Sc2GeHfO7 [Cm, monoclinic], biaxial ε_∥ = +1%, (001) plane by revTPSS -> E_strain 1.396 meV per atom, average in-plane stress (tensile positive) 1.960 GPa
Zr3N [R-3c], -2.25% biaxial strain in the (0001) plane, other dimensions held by PET-OMAD-S (machine-learned potential) -> E_strain 16.90 meV per atom, average in-plane stress (tensile positive) -7.276 GPa
C2Si [P3m1, trigonal], biaxial ε_∥ = -3.6%, (0001) plane by PBE -> E_strain 47.61 meV per atom, average in-plane stress (tensile positive) -25.07 GPa
Ba6SiGeO10 [I-42m], +1% biaxial strain in the (110) plane by r²SCAN -> E_strain 1.217 meV per atom, average in-plane stress (tensile positive) 1.335 GPa
ordered SrHf0.5Ti0.5O3 [Pmm2, orthorhombic], biaxial ε_∥ = +1.2%, (001) plane by SevenNet-0 (machine-learned potential) -> E_strain 3.734 meV per atom, average in-plane stress (tensile positive) 3.687 GPa
KInClBr [P4mm, tetragonal], +2% biaxial (100) strain at constant perpendicular cell length by MACE-MPA-0 (machine-learned potential) -> E_strain 2.427 meV per atom, average in-plane stress (tensile positive) 0.563 GPa
alpha-quartz SiO2 [P3221, trigonal], biaxial ε_∥ = -1.2%, (0001) plane by PET-MAD-S 1.6 (machine-learned potential) -> E_strain 1.053 meV per atom, average in-plane stress (tensile positive) -1.118 GPa
CoCu3 [R-3m, rhombohedral], biaxial ε_∥ = -3%, (11-20) plane by MACE-MPA-0 (machine-learned potential) -> E_strain 17.52 meV per atom, average in-plane stress (tensile positive) -8.270 GPa
La2YAl3O9 [Cmmm, orthorhombic], biaxial ε_∥ = +3%, (001) plane by MACE-MPA-0 (machine-learned potential) -> E_strain 20.96 meV per atom, average in-plane stress (tensile positive) 9.851 GPa
BaGd [Pm-3m, cubic], biaxial ε_∥ = -2%, (001) plane by SevenNet-0 (machine-learned potential) -> E_strain -4.598 meV per atom, average in-plane stress (tensile positive) 0.606 GPa
ordered LaRu3Si0.5Ge1.5 [P-6m2, hexagonal], biaxial ε_∥ = -1.2%, (0001) plane by PBEsol (remark: doubtful) -> E_strain 4.472 meV per atom
GeBiSbTe4 [R3m, rhombohedral], +2% biaxial (0001) strain at constant perpendicular cell length by MACE-MPA-0 (machine-learned potential) -> E_strain 6.047 meV per atom, average in-plane stress (tensile positive) 1.470 GPa
4H-SiC [P63mc], +0.8% biaxial strain in the (0001) plane by GFN1-xTB (tight binding) -> E_strain 2.189 meV per atom, average in-plane stress (tensile positive) 3.824 GPa
ordered CdSn0.5Ge0.5O3 [R3, rhombohedral], biaxial ε_∥ = +0.5%, (0001) plane by PET-MAD-S 1.6 (machine-learned potential) -> E_strain 0.649 meV per atom, average in-plane stress (tensile positive) 1.854 GPa
4H-Ge, under +1.12% shear between [1-100] and [0001] by LDA -> E_strain 0.401 meV per atom, shear stress σ_s 0.525 GPa
rock-salt SnSe, +2% biaxial (001) strain at constant perpendicular cell length by r²SCAN -> E_strain 9.223 meV per atom, average in-plane stress (tensile positive) 2.648 GPa
ordered W0.875Mo0.125 [C2/m, monoclinic], biaxial ε_∥ = +1.2%, (001) plane by PET-OMAD-S (machine-learned potential) -> E_strain 6.182 meV per atom, average in-plane stress (tensile positive) 5.251 GPa
Sc4InN5 [R-3m], +1.6% biaxial strain in the (0001) plane by SevenNet-0 (machine-learned potential) -> E_strain 6.721 meV per atom, average in-plane stress (tensile positive) 5.709 GPa
ordered YSc0.5Al0.5N2 [R-3m, rhombohedral], biaxial ε_∥ = +1%, (10-10) plane by PET-OMat-S (machine-learned potential) -> E_strain 2.383 meV per atom, average in-plane stress (tensile positive) 3.059 GPa
Sr2CaF6 [Immm, orthorhombic], biaxial ε_∥ = +1.2%, (001) plane by PET-MAD-S 1.6 (machine-learned potential) -> E_strain 1.650 meV per atom, average in-plane stress (tensile positive) 1.471 GPa
sanmartinite (ZnWO4), biaxial ε_∥ = +2%, (100) plane by PBE -> E_strain 6.141 meV per atom, average in-plane stress (tensile positive) 4.488 GPa
Sr3Ru2O7 [I4/mmm], -1.5% uniaxial strain along [110] by SevenNet-l3i5 (machine-learned potential) -> E_strain 1.179 meV per atom, uniaxial stress (+ tensile, − compressive) -1.861 GPa
SnPtSe4, sheet, -1% biaxial strain in its plane by PET-MAD-S 1.6 (machine-learned potential) -> E_strain 2.289 meV per atom, average in-plane stress σ_2D (+ tensile, − compressive) -0.894 N/m
AuCuSn2 [P-3m1, trigonal], +1.2% [0001] uniaxial strain by PET-OMat-S (machine-learned potential) -> E_strain 1.010 meV per atom, uniaxial stress (+ tensile, − compressive) 0.936 GPa
CrSi2 [P6422], -1.2% uniaxial strain along [0001] by PET-OMat-S+D3(BJ) (machine-learned potential) -> E_strain 1.904 meV per atom, uniaxial stress (+ tensile, − compressive) -4.353 GPa
NiAg2Cu4 [I4mm, tetragonal], biaxial ε_∥ = -1.5%, (001) plane by PET-OMat-S (machine-learned potential) -> E_strain 0.426 meV per atom, average in-plane stress (tensile positive) -0.356 GPa
Sr2HfRuO6 [I4/m, tetragonal], -1.2% [110] uniaxial strain by SevenNet-l3i5 (machine-learned potential) -> E_strain 1.447 meV per atom, uniaxial stress (+ tensile, − compressive) -2.932 GPa
Co5Cu3 [Fmm2, orthorhombic], biaxial ε_∥ = -1%, (010) plane by PBEsol (remark: doubtful) -> E_strain 3.022 meV per atom
Ba3Sn2 [P43212, tetragonal], +1% [001] uniaxial strain by PET-MAD-S 1.6 (machine-learned potential) -> E_strain 0.581 meV per atom, uniaxial stress (+ tensile, − compressive) 0.469 GPa
TiTaSi4 [F222, orthorhombic], +3% [100] uniaxial strain by PET-OMat-S (machine-learned potential) -> E_strain 11.45 meV per atom, uniaxial stress (+ tensile, − compressive) 8.128 GPa
Y2GeSiO7 [Cm, monoclinic], [001] axis strained by +1.5%, remaining dimensions unchanged by PBE -> E_strain 1.456 meV per atom, uniaxial stress (+ tensile, − compressive) 2.589 GPa
ordered Sn0.75Ge0.25O2 [C2/m, monoclinic], +3% biaxial (001) strain at constant perpendicular cell length by CHGNet 0.3.0+D3(BJ) (machine-learned potential) -> E_strain 22.47 meV per atom, average in-plane stress (tensile positive) 9.803 GPa